Na2AlSi3ON5 in P31 was studied in HSE06, where its wavenumber of the strongest Raman band above 50 cm⁻¹ at the HSE06 level equals 653 cm-1, its HSE06 Raman efficiency of the most intense line above 50 cm⁻¹ equals 3.1 10⁻⁹ per cm and steradian, its total Raman dS/dΩ (HSE06, non-LO modes with ω > 50 cm⁻¹) equals 58.5 10⁻⁹ per cm and steradian, its integrated intensity of the strongest Raman mode normalized to the total spectral area, calculated with HSE06 equals 5 % and its HSE06 maximum zone-center phonon frequency without the non-analytical term correction equals 1049 cm-1.